Simulation summary

## hexagonal ScYO3 [P6_3/mmc], at 9 GPa
WC results
computed band gap: 3.2 eV
observed: ScYO3 (amorphous): band gap = 6.0 eV (film)

## monoclinic W2SSe3 [C2/m], +2% biaxial strain in the (100) plane
PBE+D3(BJ) results
computed band gap: 0.8 eV